Computed values

Bi(IO3)2Br (C2); r2SCAN; maximum eigenvalue of the hole effective-mass tensor 2.94 m_e; energy separation to the next band at the valence band maximum 0.23 eV; smallest splitting between the lowest and next conduction bands near the conduction band minimum 0.43 eV; minimum VB1–VB2 splitting over states near the VBM 0.11 eV
PbThSi2O8 (#119); r2SCAN+rVV10; maximum eigenvalue of the hole effective-mass tensor 2.88 m_e; energy separation to the next band at the valence band maximum 0.34 eV; smallest splitting between the lowest and next conduction bands near the conduction band minimum 5.00 eV; minimum VB1–VB2 splitting over states near the VBM 0.03 eV
SnSiO4 (Cmcm); r2SCAN+rVV10; maximum eigenvalue of the hole effective-mass tensor 3.29 m_e; energy separation to the next band at the valence band maximum 0.61 eV; smallest splitting between the lowest and next conduction bands near the conduction band minimum 3.76 eV; minimum VB1–VB2 splitting over states near the VBM 0.36 eV
IF5 (Cm); r2SCAN; maximum eigenvalue of the hole effective-mass tensor 17.4 m_e; energy separation to the next band at the valence band maximum 1.09 eV; smallest splitting between the lowest and next conduction bands near the conduction band minimum 0.69 eV; minimum VB1–VB2 splitting over states near the VBM 0.93 eV
AlAsO4 (R32); r2SCAN+rVV10; maximum eigenvalue of the hole effective-mass tensor 36.44 m_e; energy separation to the next band at the valence band maximum 0.07 eV; smallest splitting between the lowest and next conduction bands near the conduction band minimum 1.55 eV; minimum VB1–VB2 splitting over states near the VBM 0.00 eV
rubidium hexafluorobismuthate (#148); r2SCAN+rVV10; maximum eigenvalue of the hole effective-mass tensor 29.36 m_e; energy separation to the next band at the valence band maximum 0.09 eV; smallest splitting between the lowest and next conduction bands near the conduction band minimum 5.00 eV; minimum VB1–VB2 splitting over states near the VBM 0.00 eV
ScInF6 (P2/c); r2SCAN+rVV10; maximum eigenvalue of the hole effective-mass tensor 14.44 m_e; energy separation to the next band at the valence band maximum 0.07 eV; smallest splitting between the lowest and next conduction bands near the conduction band minimum 1.06 eV; minimum VB1–VB2 splitting over states near the VBM 0.00 eV; abs(E_c↑ − E_c↓) 0.00 eV; absolute VBM offset between spin channels 0.00 eV
BeInF5 (#15); r2SCAN+rVV10; maximum eigenvalue of the hole effective-mass tensor 11.82 m_e; energy separation to the next band at the valence band maximum 0.13 eV; smallest splitting between the lowest and next conduction bands near the conduction band minimum 2.46 eV; minimum VB1–VB2 splitting over states near the VBM 0.04 eV; abs(E_c↑ − E_c↓) 0.00 eV; absolute VBM offset between spin channels 0.00 eV
Li2PbF6 (P42/mnm); r2SCAN+rVV10; maximum eigenvalue of the hole effective-mass tensor 4.32 m_e; energy separation to the next band at the valence band maximum 0.26 eV; smallest splitting between the lowest and next conduction bands near the conduction band minimum 0.55 eV; minimum VB1–VB2 splitting over states near the VBM 0.06 eV; abs(E_c↑ − E_c↓) 0.00 eV; absolute VBM offset between spin channels 0.00 eV
cristobalite-type boron arsenate; r2SCAN+rVV10; maximum eigenvalue of the hole effective-mass tensor 3.39 m_e; energy separation to the next band at the valence band maximum 0.30 eV; smallest splitting between the lowest and next conduction bands near the conduction band minimum 2.93 eV; minimum VB1–VB2 splitting over states near the VBM 0.00 eV
PbSiTeO6 (P312); r2SCAN+rVV10; maximum eigenvalue of the hole effective-mass tensor 1.00 m_e; energy separation to the next band at the valence band maximum 1.61 eV; smallest splitting between the lowest and next conduction bands near the conduction band minimum 2.58 eV; minimum VB1–VB2 splitting over states near the VBM 1.42 eV
HgTh(AsO4)2 (#119); r2SCAN+rVV10; maximum eigenvalue of the hole effective-mass tensor 11.75 m_e; energy separation to the next band at the valence band maximum 0.68 eV; smallest splitting between the lowest and next conduction bands near the conduction band minimum 2.76 eV; minimum VB1–VB2 splitting over states near the VBM 0.30 eV
thorium(IV) tungstate (#87); r2SCAN; maximum eigenvalue of the hole effective-mass tensor 15.66 m_e; energy separation to the next band at the valence band maximum 0.40 eV; smallest splitting between the lowest and next conduction bands near the conduction band minimum 0.00 eV; minimum VB1–VB2 splitting over states near the VBM 0.13 eV
TlPbPO4 (#62); r2SCAN; maximum eigenvalue of the hole effective-mass tensor 12.88 m_e; energy separation to the next band at the valence band maximum 0.00 eV; smallest splitting between the lowest and next conduction bands near the conduction band minimum 0.00 eV; minimum VB1–VB2 splitting over states near the VBM 0.00 eV; abs(E_c↑ − E_c↓) 0.00 eV; absolute VBM offset between spin channels 0.00 eV
lithium hexafluorostannate (#162); r2SCAN+rVV10; maximum eigenvalue of the hole effective-mass tensor 16.98 m_e; energy separation to the next band at the valence band maximum 0.20 eV; smallest splitting between the lowest and next conduction bands near the conduction band minimum 5.00 eV; minimum VB1–VB2 splitting over states near the VBM 0.00 eV
BiCdO2Cl (#11); r2SCAN+rVV10; maximum eigenvalue of the hole effective-mass tensor 7.52 m_e; energy separation to the next band at the valence band maximum 0.69 eV; smallest splitting between the lowest and next conduction bands near the conduction band minimum 0.89 eV; minimum VB1–VB2 splitting over states near the VBM 0.33 eV
Pb2AlSbO6 (Fm-3m); r2SCAN+rVV10; maximum eigenvalue of the hole effective-mass tensor 0.70 m_e; energy separation to the next band at the valence band maximum 0.25 eV; smallest splitting between the lowest and next conduction bands near the conduction band minimum 4.60 eV; minimum VB1–VB2 splitting over states near the VBM 0.16 eV
silver aluminium oxide (#33); r2SCAN+rVV10; maximum eigenvalue of the hole effective-mass tensor 6.69 m_e; energy separation to the next band at the valence band maximum 0.00 eV; smallest splitting between the lowest and next conduction bands near the conduction band minimum 3.34 eV; minimum VB1–VB2 splitting over states near the VBM 0.00 eV; abs(E_c↑ − E_c↓) 0.00 eV; absolute VBM offset between spin channels 0.00 eV
Pb2Cd(BO3)2 (#147); r2SCAN; maximum eigenvalue of the hole effective-mass tensor 3.61 m_e; energy separation to the next band at the valence band maximum 0.46 eV; smallest splitting between the lowest and next conduction bands near the conduction band minimum 0.69 eV; minimum VB1–VB2 splitting over states near the VBM 0.09 eV; abs(E_c↑ − E_c↓) 0.00 eV; absolute VBM offset between spin channels 0.00 eV
LiTl2InCl6 (#225); r2SCAN+rVV10; maximum eigenvalue of the hole effective-mass tensor 1.73 m_e; energy separation to the next band at the valence band maximum 0.10 eV; smallest splitting between the lowest and next conduction bands near the conduction band minimum 3.02 eV; minimum VB1–VB2 splitting over states near the VBM 0.00 eV
Tl2SnCl4F2 (#12); r2SCAN+rVV10; maximum eigenvalue of the hole effective-mass tensor 1.23 m_e; energy separation to the next band at the valence band maximum 0.14 eV; smallest splitting between the lowest and next conduction bands near the conduction band minimum 2.68 eV; minimum VB1–VB2 splitting over states near the VBM 0.10 eV
lead-zinc melilite (Pb2ZnSi2O7); r2SCAN (remark: or more); maximum eigenvalue of the hole effective-mass tensor 50 m_e
SrBiO2Cl (#63); r2SCAN+rVV10 (remark: or more); maximum eigenvalue of the hole effective-mass tensor 50 m_e
TlAlF6 (#148); r2SCAN; maximum eigenvalue of the hole effective-mass tensor 4.00 m_e; energy separation to the next band at the valence band maximum 0.11 eV; smallest splitting between the lowest and next conduction bands near the conduction band minimum 5.00 eV; minimum VB1–VB2 splitting over states near the VBM 0.03 eV
gamma-tin difluoride; r2SCAN; maximum eigenvalue of the hole effective-mass tensor 1.98 m_e; energy separation to the next band at the valence band maximum 1.03 eV; smallest splitting between the lowest and next conduction bands near the conduction band minimum 0.00 eV; minimum VB1–VB2 splitting over states near the VBM 0.50 eV; abs(E_c↑ − E_c↓) 0.00 eV; absolute VBM offset between spin channels 0.00 eV
NaInGeO4 (#62); r2SCAN+rVV10; maximum eigenvalue of the hole effective-mass tensor 32.63 m_e; energy separation to the next band at the valence band maximum 0.06 eV; smallest splitting between the lowest and next conduction bands near the conduction band minimum 1.76 eV; minimum VB1–VB2 splitting over states near the VBM 0.00 eV; abs(E_c↑ − E_c↓) 0.00 eV; absolute VBM offset between spin channels 0.00 eV
TlScF6 (#148); r2SCAN; maximum eigenvalue of the hole effective-mass tensor 10.68 m_e; energy separation to the next band at the valence band maximum 0.14 eV; smallest splitting between the lowest and next conduction bands near the conduction band minimum 3.17 eV; minimum VB1–VB2 splitting over states near the VBM 0.03 eV
LiAsClF5 (#1); r2SCAN+rVV10; maximum eigenvalue of the hole effective-mass tensor 47.26 m_e; energy separation to the next band at the valence band maximum 0.13 eV; smallest splitting between the lowest and next conduction bands near the conduction band minimum 3.91 eV; minimum VB1–VB2 splitting over states near the VBM 0.01 eV